Simulation summary

With DFT-HSE06, we obtain for Mg3NbAu4 [P4/mmm] (+2% biaxial strain in the (001) plane, other dimensions held) a calculated bandgap energy of 0.00 eV. With DFT-r2SCAN, we obtain for Ta<sub>5</sub>VRhSb [Pmm2, no. 25] a mean atomic volume of 17.3 Å^3/atom. Calculations on Ag<sub>7</sub>Au [C2/m, no. 12] with WC yield a N(E) within ~0.2 eV of E<sub>F</sub> of 0.249 states/eV per atom. Calculations on Hg<sub>2</sub>Zn<sub>5</sub>S<sub>5</sub>Se<sub>2</sub> [R3m, no. 160] (+0.8% biaxial strain in the (0001) plane) with DFT-r2SCAN yield a harmonic mean of the directional hole effective masses of 0.400 m_0, an elastic strain energy of 0.999 meV/atom and a mean in-plane stress σ<sub>∥</sub> (positive = tensile) of 0.984 GPa. With DFT-PBEsol, we obtain for U<sub>2</sub>Co<sub>2</sub>Ga [P4/mbm, no. 127] (remark: doubtful) a N(E) within ~0.2 eV of E<sub>F</sub> of 1.539 states/eV per atom. With DFT-HSE06, we obtain for CsKS [Pnma, no. 62] a calculated smallest direct gap of 3.459 eV. Calculations on Cs<sub>2</sub>KInCl<sub>4</sub> [Cm, no. 8] with WC yield a mean atomic volume of 36.7 Å^3/atom. Calculations on HfZr<sub>5</sub>C<sub>6</sub> [C2/m, no. 12] (+0.75% biaxial strain in the (100) plane) with DFT-r2SCAN yield a mean atomic volume of 13.1 Å^3/atom.